First-principles data

| Compound | Symmetry | Theory | ΔHf [eV per atom] |
|---|---|---|---|
| Ca5MgB2N6 | Pmm2 | r2SCAN | -1.18 |